Relaxed structures from a DFT study of these cases, among others:
- the reaction 1/2 H2(g) → H(surface) on Ge(111), with one H on each top Ge atom, after adsorbing 1.6 H per nm²
- the reaction H(g) → H(surface) on Ge(111), with one H on each top Ge atom, after adsorbing 1.6 H per nm²
- the removal of one surface atom as GeH(g) on Ge(111), with one H on each top Ge atom, after adsorbing 1.6 H per nm²
- the removal of one surface atom as GeH2(g) on Ge(111), with one H on each top Ge atom, after adsorbing 1.6 H per nm²
- the removal of one surface atom as GeH4(g) on Ge(111), with one H on each top Ge atom, after adsorbing 1.6 H per nm²
- the reaction 1/2 H2(g) → H(surface) on Ge(111), with one H on each top Ge atom, after adsorbing 3.2 H per nm²
- the reaction H(g) → H(surface) on Ge(111), with one H on each top Ge atom, after adsorbing 3.2 H per nm²
- the removal of one surface atom as GeH3(g) on Ge(111), with one H on each top Ge atom, after adsorbing 3.2 H per nm²

They can include metastable forms and reference structures, such as a clean host or a free molecule. Learned potentials proposed many of the starting structures, and made any amorphous part.

The starting surface (Ge54H18), relaxed in r2SCAN+rVV10 with the first 27 atoms held:
72
Lattice="11.9997 0 0 -5.9999 10.3921 0 0 0 30" pbc="T T F"
H 0 0 2
H 4 0 2
H 8 0 2
H -2 3.464 2
H 2 3.464 2
H 6 3.464 2
H -4 6.928 2
H 0 6.928 2
H 4 6.928 2
Ge 0 0 3.541
Ge 4 0 3.541
Ge 8 0 3.541
Ge -2 3.464 3.541
Ge 2 3.464 3.541
Ge 6 3.464 3.541
Ge -4 6.928 3.541
Ge 0 6.928 3.541
Ge 4 6.928 3.541
Ge 0 2.309 4.358
Ge 4 2.309 4.358
Ge 8 2.309 4.358
Ge -2 5.773 4.358
Ge 2 5.773 4.358
Ge 6 5.773 4.358
Ge -4 9.237 4.358
Ge 0 9.237 4.358
Ge 4 9.237 4.358
Ge 0 2.31 6.794
Ge 3.999 2.308 6.793
Ge 8 2.309 6.794
Ge -2 5.774 6.793
Ge 2 5.772 6.793
Ge 5.999 5.774 6.794
Ge -4 9.236 6.794
Ge -0.001 9.237 6.794
Ge 3.999 9.238 6.794
Ge 1.999 1.154 7.609
Ge 6 1.155 7.609
Ge 10 1.155 7.61
Ge 0 4.619 7.609
Ge 4 4.617 7.61
Ge 8 4.619 7.609
Ge -2.001 8.082 7.61
Ge 1.999 8.083 7.607
Ge 5.999 8.083 7.609
Ge 1.999 1.154 10.048
Ge 6 1.154 10.049
Ge 10 1.154 10.05
Ge 0 4.619 10.048
Ge 4 4.617 10.049
Ge 8 4.618 10.048
Ge -2.001 8.082 10.049
Ge 2 8.082 10.047
Ge 5.999 8.082 10.048
Ge 4 0 10.828
Ge 11.999 -0.001 10.832
Ge -1.999 3.464 10.829
Ge 2 3.463 10.829
Ge 6 3.463 10.831
Ge 0 6.928 10.831
Ge 3.999 6.927 10.829
Ge 7.999 6.927 10.829
Ge 2.001 10.391 10.831
H 4 0 12.37
H 7.999 -0.001 12.372
H -2 3.464 12.371
H 2 3.463 12.371
H 6 3.463 12.373
H 0.001 6.928 12.372
H 3.999 6.927 12.371
H 7.998 6.927 12.371
H -6 10.391 12.374

The surface at one coverage (Ge54H20), relaxed in r2SCAN+rVV10 with the first 27 atoms held:
74
Lattice="11.9997 0 0 -5.9999 10.3921 0 0 0 30" pbc="T T F"
H 0 0 2
H 4 0 2
H 8 0 2
H -2 3.464 2
H 2 3.464 2
H 6 3.464 2
H -4 6.928 2
H 0 6.928 2
H 4 6.928 2
Ge 0 0 3.541
Ge 4 0 3.541
Ge 8 0 3.541
Ge -2 3.464 3.541
Ge 2 3.464 3.541
Ge 6 3.464 3.541
Ge -4 6.928 3.541
Ge 0 6.928 3.541
Ge 4 6.928 3.541
Ge 0 2.309 4.358
Ge 4 2.309 4.358
Ge 8 2.309 4.358
Ge -2 5.773 4.358
Ge 2 5.773 4.358
Ge 6 5.773 4.358
Ge -4 9.237 4.358
Ge 0 9.237 4.358
Ge 4 9.237 4.358
Ge -0.003 2.312 6.8
Ge 4 2.312 6.8
Ge 7.999 2.313 6.791
Ge -2.003 5.774 6.791
Ge 1.999 5.763 6.78
Ge 6.001 5.774 6.791
Ge -4.001 9.237 6.8
Ge -0.012 9.245 6.78
Ge 4.01 9.245 6.78
Ge 1.999 8.084 7.512
Ge 1.999 1.156 7.606
Ge 6.005 1.152 7.607
Ge 9.992 1.152 7.607
Ge -0.001 4.628 7.608
Ge 3.998 4.628 7.608
Ge 7.999 4.62 7.609
Ge -1.994 8.081 7.607
Ge 5.992 8.081 7.607
H 1.999 8.085 9.055
Ge 6.008 1.135 10.044
Ge 9.991 1.135 10.045
Ge 1.999 1.157 10.041
Ge 0.014 4.639 10.045
Ge 3.984 4.639 10.045
Ge 7.999 4.621 10.046
Ge -1.977 8.088 10.045
Ge 5.976 8.088 10.045
Ge 0.002 0.004 10.823
Ge 3.996 0.004 10.823
Ge -1.992 3.461 10.804
Ge 1.999 3.462 10.823
Ge 5.99 3.461 10.804
Ge -4 6.94 10.805
Ge 7.999 0.116 11.046
Ge -0.1 6.873 11.047
Ge 4.098 6.873 11.047
Ge 1.999 8.084 11.52
H -1.987 3.459 12.346
H 5.986 3.458 12.346
H -4 6.945 12.346
H 0.001 0.004 12.365
H 3.996 0.004 12.364
H 2 3.463 12.365
H 7.999 0.716 12.471
H -0.62 6.573 12.473
H 4.619 6.572 12.473
H 1.999 8.085 13.066

The surface at one coverage (Ge54H22), relaxed in r2SCAN+rVV10 with the first 27 atoms held:
76
Lattice="11.9997 0 0 -5.9999 10.3921 0 0 0 30" pbc="T T F"
H 0 0 2
H 4 0 2
H 8 0 2
H -2 3.464 2
H 2 3.464 2
H 6 3.464 2
H -4 6.928 2
H 0 6.928 2
H 4 6.928 2
Ge 0 0 3.541
Ge 4 0 3.541
Ge 8 0 3.541
Ge -2 3.464 3.541
Ge 2 3.464 3.541
Ge 6 3.464 3.541
Ge -4 6.928 3.541
Ge 0 6.928 3.541
Ge 4 6.928 3.541
Ge 0 2.309 4.358
Ge 4 2.309 4.358
Ge 8 2.309 4.358
Ge -2 5.773 4.358
Ge 2 5.773 4.358
Ge 6 5.773 4.358
Ge -4 9.237 4.358
Ge 0 9.237 4.358
Ge 4 9.237 4.358
Ge -0.001 2.308 6.789
Ge 4.002 2.308 6.79
Ge 8 2.31 6.8
Ge -2 5.773 6.794
Ge 2 5.775 6.79
Ge 6 5.773 6.795
Ge -4.001 9.237 6.794
Ge -0.001 9.237 6.8
Ge 4.001 9.238 6.799
Ge 2 1.155 7.604
Ge 5.999 1.155 7.619
Ge 10.001 1.156 7.616
Ge 0.001 4.618 7.604
Ge 3.999 4.618 7.607
Ge 8 4.619 7.616
Ge -2.001 8.082 7.612
Ge 2 8.082 7.616
Ge 6 8.082 7.613
Ge 1.999 1.153 10.04
Ge 10.108 1.217 10.048
Ge 0 4.622 10.041
Ge 4.001 4.618 10.044
Ge 1.997 7.955 10.048
Ge 5.892 1.216 10.053
Ge 8 4.618 10.057
Ge -1.997 8.081 10.052
Ge 5.999 8.083 10.053
H 7.106 0.513 10.649
H 8.891 0.516 10.641
H 1.996 9.356 10.65
Ge 0.034 -0.001 10.84
Ge -1.982 3.494 10.841
Ge 1.999 3.463 10.827
Ge 5.983 3.493 10.843
Ge -4 6.929 10.836
Ge 4.016 6.898 10.841
Ge -2.036 10.39 10.841
Ge -0.017 6.898 10.862
H 0.042 0.006 12.381
H 3.951 0.005 12.382
H -1.972 3.492 12.382
H 2.001 3.456 12.369
H 5.972 3.497 12.384
H 4.018 6.89 12.382
H 7.994 6.931 12.378
Ge -0.008 6.897 13.282
H 1.184 6.098 13.801
H -1.293 6.268 13.811
H 0.094 8.328 13.803

The surface at one coverage (Ge54H24), relaxed in r2SCAN+rVV10 with the first 27 atoms held:
78
Lattice="11.9997 0 0 -5.9999 10.3921 0 0 0 30" pbc="T T F"
H 0 0 2
H 4 0 2
H 8 0 2
H -2 3.464 2
H 2 3.464 2
H 6 3.464 2
H -4 6.928 2
H 0 6.928 2
H 4 6.928 2
Ge 0 0 3.541
Ge 4 0 3.541
Ge 8 0 3.541
Ge -2 3.464 3.541
Ge 2 3.464 3.541
Ge 6 3.464 3.541
Ge -4 6.928 3.541
Ge 0 6.928 3.541
Ge 4 6.928 3.541
Ge 0 2.309 4.358
Ge 4 2.309 4.358
Ge 8 2.309 4.358
Ge -2 5.773 4.358
Ge 2 5.773 4.358
Ge 6 5.773 4.358
Ge -4 9.237 4.358
Ge 0 9.237 4.358
Ge 4 9.237 4.358
Ge 0 2.31 6.803
Ge 3.997 2.312 6.795
Ge 7.997 2.31 6.8
Ge -2.002 5.77 6.791
Ge 2.001 5.77 6.795
Ge 5.995 5.77 6.794
Ge -4.003 9.237 6.791
Ge 0.012 9.244 6.779
Ge 3.999 9.234 6.801
Ge -1.985 8.091 7.545
Ge 2.006 1.147 7.615
Ge 5.991 1.15 7.612
Ge 9.998 1.153 7.617
Ge -0.004 4.627 7.615
Ge 3.998 4.617 7.622
Ge 7.997 4.625 7.613
Ge 1.991 8.077 7.613
Ge 6.004 8.077 7.613
H -1.941 8.116 9.083
Ge 5.999 1.149 10.049
Ge 1.99 1.145 10.052
Ge 9.995 1.152 10.057
Ge -0.013 4.615 10.052
Ge 3.988 4.612 10.063
Ge 7.987 4.61 10.051
Ge 1.993 8.085 10.05
Ge 5.985 8.076 10.051
Ge 1.971 3.447 10.809
Ge 6.004 3.449 10.812
Ge 9.989 3.463 10.842
Ge 3.988 6.939 10.813
H -2.887 7.572 10.761
Ge 1.995 10.39 10.843
Ge 5.994 10.383 10.842
Ge 7.813 6.821 11.021
Ge 3.996 0.318 11.128
Ge 0.276 6.763 11.131
H -1.032 7.517 11.338
H -2.003 9.2 11.325
H 1.965 3.443 12.351
H 6.011 3.426 12.354
H 9.994 3.463 12.384
H 3.977 6.957 12.354
H 1.991 10.388 12.385
H 5.996 10.388 12.384
H 3.998 0.953 12.529
H 0.834 6.444 12.529
Ge 7.547 6.663 13.415
H 6.284 5.887 13.766
H -3.25 5.945 14.023
H -4.549 8.06 14.022

The surface at one coverage (Ge54H26), relaxed in r2SCAN+rVV10 with the first 27 atoms held:
80
Lattice="11.9997 0 0 -5.9999 10.3921 0 0 0 30" pbc="T T F"
H 0 0 2
H 4 0 2
H 8 0 2
H -2 3.464 2
H 2 3.464 2
H 6 3.464 2
H -4 6.928 2
H 0 6.928 2
H 4 6.928 2
Ge 0 0 3.541
Ge 4 0 3.541
Ge 8 0 3.541
Ge -2 3.464 3.541
Ge 2 3.464 3.541
Ge 6 3.464 3.541
Ge -4 6.928 3.541
Ge 0 6.928 3.541
Ge 4 6.928 3.541
Ge 0 2.309 4.358
Ge 4 2.309 4.358
Ge 8 2.309 4.358
Ge -2 5.773 4.358
Ge 2 5.773 4.358
Ge 6 5.773 4.358
Ge -4 9.237 4.358
Ge 0 9.237 4.358
Ge 4 9.237 4.358
Ge 0.008 2.304 6.796
Ge 3.996 2.317 6.797
Ge 7.999 2.31 6.798
Ge -2.003 5.763 6.782
Ge 1.993 5.777 6.8
Ge 5.991 5.773 6.797
Ge -3.997 9.236 6.799
Ge 0.008 9.246 6.782
Ge 4.008 9.234 6.796
Ge -1.984 8.074 7.546
Ge 2.01 1.149 7.628
Ge 5.992 1.156 7.608
Ge 10.003 1.153 7.605
Ge -0.01 4.615 7.606
Ge 3.99 4.625 7.625
Ge 7.994 4.625 7.61
Ge 1.999 8.093 7.606
Ge 6.009 8.078 7.628
H -1.952 8.055 9.082
Ge 10.011 1.148 10.04
Ge 6.002 1.18 10.045
Ge -0.068 4.557 10.035
Ge 7.979 4.604 10.047
Ge 2.02 8.171 10.035
Ge 2.006 1.164 10.076
Ge 3.97 4.636 10.069
Ge 5.996 8.073 10.075
H -0.165 5.988 10.575
H 0.731 7.539 10.573
Ge 8.013 0.053 10.836
Ge 9.96 3.425 10.836
Ge 1.957 3.484 10.835
Ge 5.985 3.472 10.812
Ge 3.962 6.956 10.835
H -2.845 7.508 10.944
H -1.925 9.102 10.942
Ge -5.993 10.388 10.851
Ge 4.028 0.233 11.075
Ge 7.811 6.788 11.076
H 8.022 0.046 12.376
H 11.986 0.009 12.393
H 6.021 3.448 12.352
H 9.971 3.421 12.377
H 1.939 3.488 12.376
H 3.951 6.97 12.376
Ge 4.034 0.715 13.444
Ge 7.388 6.551 13.445
H 3.938 2.212 13.705
H 6.066 5.84 13.703
H 2.844 0.027 14.109
H 5.32 0.189 14.075
H 8.512 5.748 14.094
H 7.334 7.932 14.093

The surface at one coverage (Ge54H30), relaxed in r2SCAN+rVV10 with the first 27 atoms held:
84
Lattice="11.9997 0 0 -5.9999 10.3921 0 0 0 30" pbc="T T F"
H 0 0 2
H 4 0 2
H 8 0 2
H -2 3.464 2
H 2 3.464 2
H 6 3.464 2
H -4 6.928 2
H 0 6.928 2
H 4 6.928 2
Ge 0 0 3.541
Ge 4 0 3.541
Ge 8 0 3.541
Ge -2 3.464 3.541
Ge 2 3.464 3.541
Ge 6 3.464 3.541
Ge -4 6.928 3.541
Ge 0 6.928 3.541
Ge 4 6.928 3.541
Ge 0 2.309 4.358
Ge 4 2.309 4.358
Ge 8 2.309 4.358
Ge -2 5.773 4.358
Ge 2 5.773 4.358
Ge 6 5.773 4.358
Ge -4 9.237 4.358
Ge 0 9.237 4.358
Ge 4 9.237 4.358
Ge -0.001 2.304 6.796
Ge 4.001 2.308 6.795
Ge 7.995 2.306 6.802
Ge -1.987 5.78 6.771
Ge 2.003 5.769 6.8
Ge 5.997 5.772 6.788
Ge -4.014 9.24 6.777
Ge 0.002 9.245 6.801
Ge 3.989 9.237 6.804
Ge 8.02 4.632 7.539
Ge -2.013 8.09 7.545
Ge 2.004 1.147 7.603
Ge 5.992 1.157 7.64
Ge 9.997 1.16 7.62
Ge -0.007 4.616 7.601
Ge 4.006 4.612 7.614
Ge 1.99 8.075 7.63
Ge 5.996 8.079 7.594
H 8.082 4.678 9.073
H -2.056 8.08 9.081
Ge 1.985 1.148 10.035
Ge 0.011 4.598 10.034
Ge 6.016 8.057 10.021
Ge 10.006 1.127 10.062
Ge 6.001 1.156 10.093
Ge 3.984 4.601 10.052
Ge 2.012 8.068 10.078
H 7.281 7.322 10.506
H 7.113 4.238 10.672
Ge 1.984 3.451 10.786
Ge 4.03 6.914 10.823
Ge 6.008 10.348 10.817
H -1.159 7.496 10.861
Ge 2.003 10.381 10.862
Ge 5.869 3.416 11.002
Ge 3.969 0.252 11.088
Ge -1.719 3.3 11.12
Ge 0.182 6.782 11.051
H -2.077 9.123 11.199
H 8.983 4.087 11.299
H 1.958 3.448 12.328
H 4.062 6.92 12.363
H 2.032 10.382 12.404
H 6.007 10.357 12.358
H 3.936 0.804 12.524
H -1.182 2.99 12.527
Ge 5.695 3.368 13.414
Ge 0.483 6.565 13.444
H 1.967 6.523 13.804
H 4.239 3.366 13.865
H -0.146 5.25 13.912
H 6.383 2.128 13.979
H 6.383 4.61 13.976
H -0.089 9.731 13.952
H -2.111 8.338 14.237
Ge -0.614 8.415 14.518
H -0.394 8.408 16.028
